DFT results

cubic PbSiO3 [Pm-3m], N atom occupying an O lattice site (N_O), 1 of 24 replaced by optB88-vdW (remark: doubtful: it includes the strain energy of another functional's geometry) → substitutional energy 4.7 eV
TaS2, two-dimensional (2D) nanosheet by DFT-r2SCAN (remark: doubtful) → DOS near E_F (about ±0.4 eV) 0.602 states/eV per atom
monoclinic ScVAs2Cl2 [Pm], two-dimensional (2D) nanosheet, 2-layer slab by PBE+D3(BJ) (remark: doubtful) → vacuum work function 4.8 eV
(100)-oriented monoclinic W2MoSi6 surface [C2/m], film thickness 15.6 Å by MACE-MPA-0 (machine-learned potential) → surface energy γ 2.2 J/m2